{"compound": "Ba₃Ge₂P₄", "space_group": "C2/c", "method": "r²SCAN+rVV10", "shortest Ge–P bond length [angstrom]": 2.26, "shortest Ba–P bond length [angstrom]": 3.16}
{"compound": "C₁₈H₁₆N₄O", "space_group": "C2/c", "method": "r²SCAN+rVV10", "shortest H–O bond length [angstrom]": 0.98, "shortest C–H bond length [angstrom]": 1.08, "shortest C–N bond length [angstrom]": 1.32, "first-neighbor distance r(C–C) [angstrom]": 1.37}
{"compound": "RbCrUO₆(OH)·H₂O", "space_group": "P2₁/c", "method": "DFT-r2SCAN", "shortest O–H bond length [angstrom]": 0.97, "shortest Cr–O bond length [angstrom]": 1.60, "shortest U–O bond length [angstrom]": 1.79, "shortest Rb–O bond length [angstrom]": 2.93}
{"compound": "KNa4FeO4", "space_group": "Pbca", "method": "r²SCAN+U", "shortest Fe–O bond length [angstrom]": 1.89, "shortest Na–O bond length [angstrom]": 2.27, "shortest K–O bond length [angstrom]": 2.62}
{"compound": "Ca₄SnAs", "space_group": "P4/mmm", "method": "DFT-r2SCAN", "shortest Ca–As bond length [angstrom]": 3.10, "shortest Ca–Sn bond length [angstrom]": 3.18}
{"compound": "Ba₄AgAl", "space_group": "P4/mmm", "method": "r²SCAN+rVV10", "shortest Ba–Ag bond length [angstrom]": 3.50, "shortest Ba–Al bond length [angstrom]": 3.53}
{"compound": "antiperovskite Co₃SnC", "method": "DFT-r2SCAN", "shortest Co–C bond length [angstrom]": 1.91, "shortest Co–Sn bond length [angstrom]": 2.70}
{"compound": "CaCu2In", "space_group": "Pmma", "method": "DFT-r2SCAN", "first-neighbor distance r(Cu–Cu) [angstrom]": 2.51, "shortest Cu–In bond length [angstrom]": 2.72, "shortest Ca–Cu bond length [angstrom]": 2.87}
{"compound": "Pb₂Mn(BO₃)₂", "space_group": "C2/m", "method": "r²SCAN+U", "shortest B–O bond length [angstrom]": 1.37, "shortest Mn–O bond length [angstrom]": 2.15, "shortest Pb–O bond length [angstrom]": 2.59}
{"compound": "FeNi₂", "space_group": "Pnma", "method": "DFT-r2SCAN", "shortest Fe–Ni bond length [angstrom]": 2.45}
{"compound": "K₃NpV₂Se₆", "space_group": "C2/m", "method": "r²SCAN+rVV10", "shortest V–Se bond length [angstrom]": 2.65, "shortest Np–Se bond length [angstrom]": 2.82, "shortest K–Se bond length [angstrom]": 3.15}
{"compound": "niobium oxytrifluoride", "space_group": "P2₁2₁2₁", "method": "DFT-r2SCAN", "shortest Nb–O bond length [angstrom]": 1.80, "shortest Nb–F bond length [angstrom]": 1.86}
{"compound": "LaPtGa2Ge", "space_group": "I4mm", "method": "DFT-r2SCAN", "shortest Pt–Ge bond length [angstrom]": 2.44, "shortest Pt–Ga bond length [angstrom]": 2.48, "shortest La–Ge bond length [angstrom]": 3.20}
{"compound": "scandium monosulfide", "space_group": "P6₃/mmc", "method": "DFT-r2SCAN", "shortest Sc–S bond length [angstrom]": 2.63}
{"compound": "FrCeCdSe₃", "space_group": "Cmcm", "method": "r²SCAN+rVV10", "shortest Cd–Se bond length [angstrom]": 2.61, "shortest Ce–Se bond length [angstrom]": 3.00, "shortest Fr–Se bond length [angstrom]": 3.68}
{"compound": "Na₆Au₂O", "space_group": "Fm-3m", "method": "DFT-r2SCAN", "shortest Na–O bond length [angstrom]": 2.21, "shortest Na–Au bond length [angstrom]": 3.29}
{"compound": "Mo₂NiRh₆", "space_group": "C2/m", "method": "DFT-r2SCAN", "shortest Mo–Rh bond length [angstrom]": 2.61, "shortest Ni–Rh bond length [angstrom]": 2.61, "first-neighbor distance r(Rh–Rh) [angstrom]": 2.66}
{"compound": "ZrNb2Ir", "space_group": "F-43m", "method": "DFT-r2SCAN", "first-neighbor distance r(Nb–Nb) [angstrom]": 2.83, "shortest Zr–Ir bond length [angstrom]": 2.83, "shortest Zr–Nb bond length [angstrom]": 2.83}
{"compound": "NaCeSnCl₆", "space_group": "P-31c", "method": "r²SCAN+U", "shortest Ce–Cl bond length [angstrom]": 2.77, "shortest Na–Cl bond length [angstrom]": 2.79, "shortest Sn–Cl bond length [angstrom]": 2.86}
{"compound": "Ba₄SrIn₂", "space_group": "R-3m", "method": "DFT-r2SCAN", "shortest Ba–In bond length [angstrom]": 3.52, "shortest Ba–Sr bond length [angstrom]": 3.94}
{"compound": "Co₃VSe₂S₂", "space_group": "Cmm2", "method": "DFT-r2SCAN", "shortest Co–S bond length [angstrom]": 2.23, "shortest V–S bond length [angstrom]": 2.24, "shortest V–Se bond length [angstrom]": 2.35}
{"compound": "Rb₂LiRhF₆", "space_group": "R-3m", "method": "DFT-r2SCAN", "shortest Rh–F bond length [angstrom]": 1.98, "shortest Li–F bond length [angstrom]": 1.99, "shortest Rb–F bond length [angstrom]": 2.86}
{"compound": "Ba₃Cu₂Sb₄", "space_group": "C2/m", "method": "r²SCAN+rVV10", "shortest Cu–Sb bond length [angstrom]": 2.54, "shortest Ba–Sb bond length [angstrom]": 3.48}
{"compound": "EuCoOS", "space_group": "P6₃mc", "method": "DFT-r2SCAN", "shortest Co–O bond length [angstrom]": 1.88, "shortest Eu–O bond length [angstrom]": 2.33, "shortest Co–S bond length [angstrom]": 2.34}